Calculated properties

Formula & System & Method & Hirshfeld charge on the Pb atom [e] & Hirshfeld charge on each S atom [e] & Hirshfeld spin population on the Pb atom & Hirshfeld spin population on each S atom \\
\hline
gaseous PbS2⁻ & doublet, anion of: lead disulfide & ωB97X-D3(BJ) & 0.17 & -0.58 & 0.30 & 0.35 \\